{"formula": "zircon (ZrSiO4)", "case": "Mn on the Si site, using elemental reference phases for the atomic chemical potentials", "xc": "rev-vdW-DF2 with HSE06 band edges", "remark": "not checked against measurements", "formation energy with Fermi level in mid gap [eV]": 4.50, "most stable charge with Fermi level in mid gap [e]": 0.00}
{"formula": "stibnite (antimony sulfide)", "case": "Mg on the Sb site, 4c site, 6 sulfur neighbours, average distance 2.84 Å, chemical potentials fixed at the pure-element values", "xc": "r2SCAN+rVV10 with HSE06 band edges", "remark": "not checked against measurements", "formation energy with Fermi level in mid gap [eV]": -2.10, "most stable charge with Fermi level in mid gap [e]": -1}
{"formula": "wurtzite ZnO", "sg": "P63mc", "case": "Ru on Zn's site, with the pure elements as reservoirs", "xc": "rev-vdW-DF2 with HSE06 band edges", "remark": "not checked against measurements", "formation energy with Fermi level in mid gap [eV]": 2.97, "most stable charge with Fermi level in mid gap [e]": 2}
{"formula": "zinc-blende boron nitride", "case": "Rh on the B site, using elemental reference phases for the atomic chemical potentials", "xc": "hybrid DFT (HSE06)", "remark": "a hybrid suits this metal reservoir poorly; not checked against measurements", "formation energy with Fermi level in mid gap [eV]": 10.93, "most stable charge with Fermi level in mid gap [e]": 0.00, "formation energy with Fermi level at valence band top (charge +2) [eV]": 7.47, "formation energy with Fermi level at valence band top (charge +1) [eV]": 8.60, "formation energy with Fermi level at valence band top (charge 0) [eV]": 10.93, "formation energy with Fermi level at valence band top (charge -1) [eV]": 14.27}
{"formula": "MgAl2O4 spinel", "sg": "Fd-3m", "case": "Ir on Mg's site, with the pure elements as reservoirs", "xc": "r2SCAN with HSE06 band edges", "remark": "not checked against measurements", "formation energy with Fermi level in mid gap [eV]": 8.98, "most stable charge with Fermi level in mid gap [e]": 0.00}
{"formula": "alpha-tellurium dioxide", "sg": "P4_12_12, No. 92", "case": "Au on the Te site, under the most favourable growth conditions for the dopant, Δμ_Au = 0 eV and Δμ_Te = -0.97 eV relative to the elemental phases", "xc": "r2SCAN with HSE06 band edges", "remark": "not checked against measurements", "formation energy with Fermi level in mid gap [eV]": 2.45}
{"formula": "HfZrO4", "sg": "P-1", "case": "interstitial K, an ordered alloy, with the pure elements as reservoirs", "xc": "r2SCAN with HSE06 band edges", "remark": "a lower state may be missing; not checked against measurements", "formation energy with Fermi level in mid gap [eV]": 4.01, "most stable charge with Fermi level in mid gap [e]": 1}
{"formula": "ordered In0.75Al0.25As", "sg": "P-43m, No. 215", "case": "interstitial Pd atom, ordered alloy, chemical potentials referenced to the elemental phases", "xc": "rev-vdW-DF2 with HSE06 band edges", "remark": "a lower state may be missing; not checked against measurements", "formation energy with Fermi level in mid gap [eV]": 0.86, "most stable charge with Fermi level in mid gap [e]": 0.00}